Simulation summary

compound; symmetry; case; method; work function [eV]; observed
Zr2Ti2Te3Se5; -; free-standing 2D crystal; revPBE; 4.90; -
hcp copper; P63/mmc; (0001)-oriented surface, 6.4 Å thick; DFT (PBE); 4.79; Cu (Fm-3m): work function 4.65 eV (clean metal electrode)